Computed values

Q: What does DFT (PBE) give for BiAg2SbS4 in C2/m (remark: doubtful: it includes the strain energy of another functional's geometry)?
A: The formation energy per atom is -0.17 eV atom⁻¹.

Q: What does HSE06@PBE give for ordered In0.125Al0.875N in P4/mmm (biaxially strained by +3% in the (001) plane)?
A: The calculated bandgap is 3.69 eV.

Q: What does DFT (PBE) give for Ge3Si3N8 in Cc (+1.5% biaxial strain in the (001) plane)?
A: The calculated lowest direct bandgap is 2.786 eV.

Q: What does PET-MAD-S 1.6 (machine-learned potential) give for PtNi3Si4 (platinum nickel silicide) in Pmc2_1 (biaxially strained by +3% in the (001) plane)?
A: The energy relative to the unstrained structure is 14.27 meV atom⁻¹ and the avg. in-plane stress (+ = tension) is 5.706 GPa.

Task: estimate the HSE06@PBE result for Sb2Te2S in R3m.
Answer: calculated lowest direct bandgap 0.640 eV

Q: What does PET-OMAD-S (machine-learned potential) give for TiVC2 (titanium vanadium carbide) in R-3m (biaxially strained by -3% in the (11-20) plane)?
A: The energy relative to the unstrained structure is 29.99 meV atom⁻¹ and the avg. in-plane stress (+ = tension) is -18.66 GPa.

Q: What does AM05 give for MgTiH3 (magnesium titanium hydride) in Cmcm (remark: doubtful: it includes the strain energy of another functional's geometry)?
A: The formation energy per atom is -0.24 eV atom⁻¹.

Q: What does rev-vdW-DF2 give for ordered In0.5Ga0.5Se0.5Te0.5 in P3m1?
A: The formation energy per atom is -0.37 eV atom⁻¹.

Q: What does DFT (PBEsol) give for MgCd2Se3 (magnesium cadmium selenide) in Immm?
A: The formation energy per atom is -0.72 eV atom⁻¹.

Task: estimate the DFT (PBEsol) result for PdPt3Si4 in Pm (remark: doubtful: it includes the strain energy of another functional's geometry).
Answer: formation energy per atom -0.70 eV atom⁻¹

Task: estimate the DFT (PBE) result for TaCo2Ni in Pmm2.
Answer: formation energy per atom -0.09 eV atom⁻¹

Q: What does DFT (PBEsol) give for ordered W0.5Mo0.5 in Amm2 (-1.5% [010] uniaxial strain)?
A: The cell volume per atom is 15.4 Å³/atom.

Q: What does SevenNet-0 (machine-learned potential) give for intermetallic Ru2PtCuAl2 in P4/mmm?
A: The incompressibility is 172 GPa.

Q: What does HSEsol give for a 2D slab of BN (uniaxial Δa/a0 = +2.4%, with a the shortest lattice vector)?
A: The electron affinity (EA) is 0.93 eV.

Q: What does PBE+D3(BJ) give for ordered W0.5Mo0.5SSe in P-6m2 (biaxially strained by -1.5% in the (0001) plane)?
A: The energy relative to the unstrained structure is 7.206 meV atom⁻¹ and the avg. in-plane stress (+ = tension) is -4.127 GPa.

Task: estimate the r2SCAN meta-GGA result for Cs3NbO8 in I-42m (remark: doubtful: it includes the strain energy of another functional's geometry).
Answer: formation energy per atom -1.52 eV atom⁻¹

Task: estimate the r2SCAN meta-GGA result for GaIn5NAs5 in P3m1.
Answer: near-Fermi-level density of states (DOS, window half-width ≈ 0.4 eV) 0.095 states/eV per atom

When In0.5Al0.5N (alloy, wurtzite, P63mc) is measured, the optical gap is 2.56 eV (film, sputtered on sapphire, degenerate n-type 10^20-10^21 cm-3, Burstein-Moss shifted).
Q: What does DFT (PBEsol) give for ordered In0.5Al0.5N in P3m1 (+1.5% [0001] uniaxial strain)?
A: The calculated lowest direct bandgap is 0.207 eV.

Q: What does DFT-LDA give for Li2AuSn in F-43m (at 5 GPa)?
A: The near-Fermi-level density of states (DOS, window half-width ≈ 0.2 eV) is 0.239 states/eV per atom and the average vF is 10.84 10⁵ m/s.

Q: What does PET-OMat-S (machine-learned potential) give for TaNbO4 in P-421m?
A: The Hill-averaged shear modulus GH is 78.30 GPa, the Young's modulus (Voigt–Reuss–Hill average) is 210.9 GPa, the elastic stiffness c11 is 285.4 GPa, the elastic stiffness c12 is 179.9 GPa, the elastic stiffness c13 is 208.0 GPa and the elastic stiffness c33 is 320.1 GPa.

Task: estimate the DFT (PBE) result for ordered Hf0.5Zr0.5O2 in Pc (ε = -2.4% along [001], all other strain components zero).
Answer: calculated bandgap 4.01 eV

Q: What does PET-OMat-S (machine-learned potential) give for K2SrGeI6 in P4/mmm (at 1.5 GPa)?
A: The cell volume per atom is 44.4 Å³/atom.

Q: What does MACE-MPA-0 (machine-learned potential) give for HfW3Mo2N6 in P-3m1 (+2% biaxial strain in the (0001) plane)?
A: The energy relative to the unstrained structure is 16.72 meV atom⁻¹ and the avg. in-plane stress (+ = tension) is 11.96 GPa.

Q: What does DFT-LDA give for ZrO2 (zirconium oxide) in Pca2_1 (+1.2% [100] uniaxial strain)?
A: The energy relative to the unstrained structure is 1.446 meV atom⁻¹ and the longitudinal stress in uniaxial tension (+) or compression (−) is 3.720 GPa.